{"compound": "parallel bilayer of H-WTe2 on PtS2 in AbC CaC stacking", "system": "anion positions in capital letters, lowest plane first, strained to remove the lattice mismatch", "method": "r2SCAN+rVV10", "remark": "not checked against measurements", "energy relative to AbC AbA stacking [meV per unit cell]": 74.37, "interlayer spacing between the facing atomic planes [Å]": 3.950, "electrostatic potential step (vacuum above minus below) [mV]": 127.5}